DFT results

Crystal; Method; Remark; Result
ZnTe doped with antimony (10^17.5 cm⁻³) and sulfur (10^17.5 cm⁻³) at a growth temperature of 700 °C and an anion share of 0.5; VASP (PBEsol); -; "log10 of the hole concentration in cm⁻³ 18.00; acceptor energy level 0.0632 eV; supersaturation in energy terms -0.318 eV"
Si grown at 1200 °C and doped with B to 10^19.23 cm⁻³; VASP (PBEsol with hybrid band edges); -; "log10 of the hole concentration in cm⁻³ 19.23; acceptor energy level 0.0274 eV; log₁₀ of the solute saturation concentration in cm⁻³ 19.95; supersaturation in energy terms -0.347 eV"
AlSb containing 10^19.15 Cd atoms/cm³, grown at 700 °C and anion richness 0.8 (0 = anion-poor, 1 = anion-rich); VASP (PBEsol with hybrid band edges); -; "log10 of the hole concentration in cm⁻³ 19.14; acceptor energy level 0.0381 eV; supersaturation in energy terms -0.0451 eV"
(B, C)-codoped Si (N_B = 10^15 cm⁻³, N_C = 10^19.2 cm⁻³, T_growth = 850 °C); VASP (PBEsol with hybrid band edges); -; "log10 of the hole concentration in cm⁻³ 15.00; supersaturation in energy terms 1.18 eV"
SnS, doped with 10^20.1 cm⁻³ Tl, grown at 700 °C with anion share 1 and 10^−2.5 bar of hydrogen, annealed at 275 °C; VASP (PBEsol with hybrid band edges); hydrogen from H2 or its compound with the anion, whichever gives it the lower chemical potential; "log10 of the hole concentration in cm⁻³ 20.15; log10 of the compensating charge density in e/cm³ 15.8; supersaturation in energy terms -0.298 eV"
AlAs with 39% GaAs, doped with 10^18.5 cm⁻³ Be, grown at 720 °C with anion share 0.5; HSE (33% exact exchange) defect energies in mass action; -; "log10 of the hole concentration in cm⁻³ 18.32; log₁₀ of the solute saturation concentration in cm⁻³ 18.92; supersaturation in energy terms -0.156 eV"
10^19.2 cm⁻³ Al-doped 4H-SiC from growth at 2000 °C and anion share 1; HSE06 defect energies in mass action; -; "log10 of the hole concentration in cm⁻³ 18.01; log₁₀ of the solute saturation concentration in cm⁻³ 20.08; supersaturation in energy terms -0.731 eV"
ZnTe–MgTe alloy (45% MgTe) doped with N to 10^16 cm⁻³ and grown at 1000 °C at anion share 0.3; VASP (PBEsol with hybrid band edges); -; "log10 of the hole concentration in cm⁻³ 15.91; log10 of the compensating charge density in e/cm³ 14.98; supersaturation in energy terms -0.358 eV"
GaAs doped to 10^16.1 cm⁻³ with zinc, grown at 750 °C in 10^−1 bar of hydrogen with the anion chemical potential a fraction 0.2 of the way from the anion-poor to the anion-rich limit, and subsequently annealed at 400 °C; VASP (PBEsol); -; "log10 of the hole concentration in cm⁻³ 16.57; acceptor energy level 0.0212 eV; supersaturation in energy terms -1.21 eV"
Si, doped with 10^16.8 cm⁻³ Ga and 10^16 cm⁻³ P, grown at 1100 °C with 10^−4 bar of hydrogen, annealed at 600 °C; VASP (PBEsol with hybrid band edges); -; "log10 of the hole concentration in cm⁻³ 16.71; acceptor energy level 0.0431 eV; supersaturation in energy terms -1.07 eV"
GaSb doped to 10^19.95 cm⁻³ with zinc, grown at 700 °C in 10^−3 bar of hydrogen with the anion chemical potential a fraction 0.75 of the way from the anion-poor to the anion-rich limit, and subsequently annealed at 500 °C; HSE (33% exact exchange) defect energies in mass action; -; "log10 of the hole concentration in cm⁻³ 19.95; log₁₀ of the solute saturation concentration in cm⁻³ 20.56; supersaturation in energy terms -0.371 eV"
InP containing 10^17.3 Mg atoms/cm³, grown at 950 °C and anion richness 0.7 (0 = anion-poor, 1 = anion-rich); our DFT code (r2SCAN); -; "log10 of the hole concentration in cm⁻³ 17.27; acceptor energy level 0.0331 eV; log10 of the compensating charge density in e/cm³ 13.37; supersaturation in energy terms -0.891 eV"